Computed values

## BiCuSe2 [Pnma], (001) surface, ending in Se over Cu, from the bulk band edges
HSE06 results
ionization potential: 5.61 eV